Computed values

MgAuGa [#189] was studied in r2SCAN, where its wavelength of the reflectance dip equals 500 nm and its reflectance at the dip equals 61 %.

Within r2SCAN, La2YZnO [#123] is found to have a 5d orbital population per La atom (occupied states) of 2.3, a band center ε_5d − EF of occupied La states of -1.42 eV, a 4f orbital population per La atom (occupied states) of 0.1, a band center ε_4f − EF of occupied La states of -2.15 eV, a 4d orbital population per Y atom (occupied states) of 1.9 and a band center ε_4d − EF of occupied Y states of -1.56 eV.

ScPtGaSi [#38] was studied in r2SCAN, where its ε2 at 0.5 eV excluding the intraband (Drude) term equals 34, its ε2 at 0.75 eV excluding the intraband (Drude) term equals 24, its ε2 at 1 eV excluding the intraband (Drude) term equals 24, its ε2 at 1.25 eV excluding the intraband (Drude) term equals 25, its ε2 at 1.5 eV excluding the intraband (Drude) term equals 26 and its ε2 at 2 eV excluding the intraband (Drude) term equals 25.

Within r2SCAN, stannite Cu2HgSnSe4 is found to have a stiffness matrix element C11 of 77.6 GPa, a stiffness matrix element C12 of 51.3 GPa, a stiffness matrix element C13 of 51.5 GPa, a stiffness matrix element C33 of 76.3 GPa, a stiffness matrix element C44 of 29.9 GPa and a stiffness matrix element C66 of 31.4 GPa.

Within r2SCAN, Pd4PtIn [Cmmm] is found to have an average net Bader charge per Pd atom of -0.12 e, an average net Bader charge per Pt atom of -0.50 e and an average net Bader charge per In atom of 0.98 e.

Within r2SCAN, Sr2Pd3CuSi2 [#156] is found to have a width of the hyperbolic region of 0.83 eV and a mean imaginary part of the interband dielectric function from 800 to 2500 nm of 9.0.

MnIn2I4 [#11] was studied in r2SCAN+U+rVV10, where its 3d orbital population per Mn atom (occupied states) equals 5.2, its Mn 3d-band center vs. VBM (occupied states) equals -4.24 eV, its 5s orbital population per In atom (occupied states) equals 2.0, its In 5s-band center vs. VBM (occupied states) equals -2.92 eV, its 5p orbital population per In atom (occupied states) equals 1.0 and its 5p orbital population per I atom (occupied states) equals 5.4.

K3Ce3ThSe8 [R-3m] was studied in r2SCAN+rVV10, where its mean Bader atomic volume of potassium equals 22.2 Å³, its mean Bader atomic volume of cerium equals 21.6 Å³, its mean Bader atomic volume of thorium equals 22.1 Å³ and its mean Bader atomic volume of selenium equals 41.5 Å³.

SrMn2S4 [#43] was studied in r2SCAN, where its stiffness matrix element C11 equals 77.5 GPa, its stiffness matrix element C12 equals 46.6 GPa, its stiffness matrix element C13 equals 35.5 GPa, its stiffness matrix element C22 equals 74.6 GPa, its stiffness matrix element C23 equals 28.4 GPa and its stiffness matrix element C33 equals 78.3 GPa.

Within r2SCAN+rVV10, AgSn2SbTe4 [#10] is found to have a formation enthalpy of -0.17 eV atom⁻¹.

2H-vanadium ditelluride was studied in r2SCAN+rVV10, where its ρλ figure of merit along the worst transport axis equals 59.4 ×10⁻¹⁶ Ω m².

Sr3Hg2P4 [#12] was studied in r2SCAN+rVV10, where its calculated bandgap equals 0.00 eV.

Within HSE06, Ni2PtSi [P4/mmm] is found to have a calculated bandgap of 0.00 eV.

Within r2SCAN, CoPd5Pt6 [#71] is found to have a 3d orbital population per Co atom (occupied states) of 7.5, a band center ε_3d − EF of occupied Co states of -2.80 eV, a 4d orbital population per Pd atom (occupied states) of 9.2, a band center ε_4d − EF of occupied Pd states of -2.89 eV, a 5d orbital population per Pt atom (occupied states) of 9.0 and a band center ε_5d − EF of occupied Pt states of -3.20 eV.

Ag2NiO3 [#164] was studied in r2SCAN+U, where its magnetic moment at the Ag site equals -0.31 μ_B and its magnetic moment at the Ni site equals 1.47 μ_B.

CaAuSi [P63/mmc] was studied in r2SCAN, where its wavelength of the reflectance dip equals 550 nm and its reflectance at the dip equals 48 %.